DFT results

CsLuSn [P4/nmm]; HSE06; calculated band-gap energy: 1.24 eV
BaSeF [#64]; r2SCAN+rVV10; atomic volume: 25.2 A^3/atom
Ca3TlAs [#63]; r²SCAN; atomic volume: 28.4 A^3/atom
Zr6RuSn2 [#174]; r²SCAN; magnetic moment: 0.00 μB/atom
RbAu2TaSe4 [#3]; r²SCAN; formation energy from the elements: -0.72 eV/atom
La3Al4B12 [#139]; PBE; magnetic moment: 0.00 μB/atom
CsSrTaO4 [#129]; a learned potential, harmonic, on a structure that the potential relaxed and DFT didn't; lowest zone-center optical phonon frequency (MLIP, imaginary shown as negative): 16 1/cm; ML-potential frequency of the top Gamma-point phonon excluding the LO shift: 892 1/cm; lowest cell-doubling zone-boundary phonon frequency (MLIP, imaginary modes shown as negative): 19 1/cm; most negative phonon frequency (MLIP, 0 if no imaginary modes): 0 1/cm; highest phonon frequency from a machine-learned interatomic potential: 892 1/cm; average vibrational frequency calculated with a machine-learned force field: 286 1/cm
chromium(IV) oxide (CrO2) [#87]; r²SCAN; formation energy from the elements: -2.10 eV/atom; vs experiment: CrO2 (P42/mnm): formation enthalpy = -598 kJ/mol (298 K)